{"compound": "free-standing ZrO2 slab (parent phase: non-polar orthorhombic Pbcn, orientation: (111), cation layers: 5)", "system": "indexed on a 5.0 × 5.6 × 5.2 Å cell, with 4 H2O taken up on each face per 48 Å² cell", "method": "PBEsol on r2SCAN+rVV10 geometries", "remark": "the same calculation in r2SCAN+rVV10 missed its lab check; the Pbcn crystal isn't quite a minimum", "E_surf (mean of both faces, relative to the crystal and free H2O at 0 K) [J m-2]": -0.4, "ΔE per adsorbed H2O with respect to the clean film (negative when adsorption is favored) [eV]": -1.219}
{"compound": "isolated slab with 8 metal-atom layers built from bulk ferroelectric Pca21 HfO2 in the (010) orientation", "system": "polar axis c, bare", "method": "r2SCAN+rVV10", "remark": "not checked against measurements", "E_surf (mean of both faces) [J m-2]": 2.3, "relative energy ΔE referenced to monoclinic P21/c bulk [meV per cation]": 523.3, "relative energy of the parent bulk polymorph, referenced to bulk monoclinic P21/c [meV per cation]": 44.8, "magnitude of the vacuum-level offset between the two faces [eV]": 0.00}